Formula  Space group  System  Method  Remark  Result
Sc2AlSe  R3m, rhombohedral  in the unit cell of Sc2InSe  rSCAN  -  density of states within about 0.2 eV of the Fermi level 0.654 states/eV per atom; mean Fermi velocity 3.053 10⁵ m/s
Hf2MnFeIr2Al2  P-4m2, tetragonal  -  SCAN+rVV10  -  density of states within about 0.2 eV of the Fermi level 0.595 states/eV per atom; spin polarisation near the Fermi level -5.80 %; largest spin moment on one atom 3.353 μB
HfMgTi2Sb2  I4mm, tetragonal  -  revTPSS  doubtful: the average over energy may be far from the value at the Fermi level itself, and can even change the other way  density of states within about 0.2 eV of the Fermi level 0.878 states/eV per atom
MgY3Sn2  P4/mmm  -  r²SCAN+rVV10  -  density of states within about 0.2 eV of the Fermi level 0.668 states/eV per atom